Computed values

According to transition-state theory with Eckart tunneling on PBE0-D3(BJ)//ωB97X-D3(BJ), the oxidative addition reaction Rh(CH2CHCH2)(CO)2 + N2H4 → Rh(CH2CHCH2)(NH2)2(CO)2 in the gas phase (remark: the same calculation in ωB97M-V missed its lab check on rates; spin-contaminated; may be far slower at low pressure) has a base-10 logarithm of the limiting high-pressure rate constant k_∞ in cm³ molecule⁻¹ s⁻¹ at 100 °C of -41.8, a base-10 logarithm of the limiting high-pressure rate constant k_∞ in cm³ molecule⁻¹ s⁻¹ at 200 °C of -36.0, a base-10 logarithm of the limiting high-pressure rate constant k_∞ in cm³ molecule⁻¹ s⁻¹ at 300 °C of -32.2 and a base-10 logarithm of the limiting high-pressure rate constant k_∞ in cm³ molecule⁻¹ s⁻¹ at 400 °C of -29.4.